DFT results

formula & system & theory & remark & high-frequency relative permittivity ε_∞ perpendicular to c & electronic dielectric constant along [0001] \\
\hline
wurtzite GaN with Mg on 16.7% of the cation sites and Nb on 8.33% of the cation sites & stress-free, one quasi-random Ga36Mg8Nb4N48 cell & HSE06 & the same calculation in r2SCAN+rVV10 missed its lab check & 5.27 & 5.40 \\